- bare TiN(100), reaction TiCl4 → TiCl3* + Cl* at a full inhibitor layer of acetylacetone (enol) (bound by Hacac → C5H7O2* + ½ H2; 3.4 per nm²), less one molecule per cell,, 1.78 nm² cell: optB88-vdW//r2SCAN+rVV10 (remark: not checked against measurements) ΔE_r for forming the adsorbed products from the non-interacting reactants -3.11 eV
- methylated amorphous SiO2 (a model of SiOCH), with 2.8 Si-CH3 and 1.4 OH per nm², reaction [CHO2]* + Ru(EtCp)2 → EtCp* + [CHO2]Ru(EtCp) (Ru(EtCp)2 = bis(ethylcyclopentadienyl)ruthenium) at a full inhibitor layer of HCOOH (bound by HCOOH + OH* → CHO2* + H2O; 1.4 per nm²), 1.45 nm² cell: r2SCAN+rVV10 (remark: not checked against measurements; one patch of a glass that a learned potential made; the slab may have a lower form) ΔE_r for forming the adsorbed products from the non-interacting reactants 1.68 eV, reaction energy from the separated reactants to the separated products 2.72 eV
- elementary step SiH2I2* → SiH2I* + I* over the silicon-terminated (021) facet of C49-phase TiSi2 (axis convention a < c < b): RPBE//rev-vdW-DF2 (remark: not checked against measurements) reaction energy with each species adsorbed separately -1.18 eV
- C–O cleavage step CO(a) → C(a) + O(a) on the Rh(111) facet precovered by CO at a surface density of 6.0 per nm², 1.01 nm² cell: r2SCAN+rVV10//rev-vdW-DF2 (remark: not checked against measurements; the slab's lower magnetic state isn't used) reaction energy with each species adsorbed separately 1.26 eV
- the reaction AlCl3I* → AlCl2I* + Cl* on Al-terminated Al3Ta(110): RPBE//rev-vdW-DF2 (remark: this method puts whole depositions too far uphill) reaction energy with each species adsorbed separately -0.66 eV
- W (110), bare, reaction [C4H7O]* + MoO2Cl2 → Cl* + [C4H7O]MoO2Cl* at a full inhibitor layer of butanal (bound by butanal → C4H7O* + ½ H2; 4.0 per nm²), 1.48 nm² cell: optB88-vdW//r2SCAN+rVV10 (remark: not checked against measurements) ΔE_r for forming the adsorbed products from the non-interacting reactants -1.07 eV
- reaction step from MoF6* and SiH3* to MoF5* and SiH3F* on the Mo(111) facet: RPBE//rev-vdW-DF2 (remark: this method puts whole depositions too far uphill) reaction energy with each species adsorbed separately -0.23 eV
- H-covered Si(001)-2×1 with rebonded SB steps, reaction H(g) + H* → H2(g) (abstraction by a radical) at a surface Si atom that is rebonded to a step, 4.73 nm² cell: HSE06-D3(BJ)//r2SCAN+rVV10 with a CCSD(T) cluster correction (remark: not checked against measurements) reaction energy from separated reactants to separated products -1.10 eV, reaction energy excluding product desorption (separated reactants to adsorbed products) -1.13 eV, desorption energy of the gas-phase product 0.03 eV
- CCN* dissociation to CN* + C* on MnP-type RhSi(011) (Si termination, b < a < c setting): rev-vdW-DF2 (remark: not checked against measurements) reaction energy with each species adsorbed separately 0.69 eV
- the reaction C2H6* → C2H5* + H* on Co/Si-terminated CoSi(100): r2SCAN+rVV10//rev-vdW-DF2 (remark: not checked against measurements; the slab's lower magnetic state isn't used) reaction energy with each species adsorbed separately 0.12 eV
- surface reaction C2H4* → CH2CH* + H* on the Si-terminated PtSi(011) surface (axes b < a < c): r2SCAN+rVV10//rev-vdW-DF2 (remark: not checked against measurements) reaction energy with each species adsorbed separately 0.41 eV
- Ru (0001), bare, reaction Hf(NMe2)4 → Hf(NMe2)3* + NMe2* (Hf(NMe2)4 = tetrakis(dimethylamido)hafnium) at a full inhibitor layer of methoxytrimethylsilane (bound by SiMe3(OMe) → SiC4H11O* + ½ H2; 2.5 per nm²), less one molecule per cell,, 1.57 nm² cell: optB88-vdW//r2SCAN+rVV10 (remark: not checked against measurements) ΔE_r for forming the adsorbed products from the non-interacting reactants -0.79 eV
- reaction (Cp)* → CHCHCHCHCH* on Si-terminated hexagonal MoSi2(10-11): RPBE//rev-vdW-DF2 (remark: not checked against measurements) reaction energy with each species adsorbed separately -0.29 eV
- reaction Ru(dmbd)(CO)2* → Ru(dmbd)(CO)* + CO* on Ru/Si-terminated CsCl-type RuSi(110), dmbd: 2,3-dimethylbutadiene: r2SCAN+rVV10//rev-vdW-DF2 (remark: this method puts whole depositions too far uphill) reaction energy with each species adsorbed separately -0.56 eV
- reaction Ir(Me-amd)(CO)* → Ir(CO)* + Me-amd* on Ir(111), Me-amd: N,N'-dimethylacetamidinate: optB88-vdW//rev-vdW-DF2 (remark: this method puts whole depositions too far uphill) reaction energy with each species adsorbed separately 0.18 eV
- the reaction CuH* + H* → Cu* + H2* on Al-terminated θ-CuAl2(001): optB88-vdW//rev-vdW-DF2 (remark: this method puts whole depositions too far uphill; the surface itself rearranges) reaction energy with each species adsorbed separately 0.39 eV